formula; system; method; Hf-S distance (center to ligand) [Å]; S-Hf-S angle [degrees]
gaseous HfS2⁺; doublet, cation of: hafnium disulfide; ωB97X-D3(BJ); 2.196; 89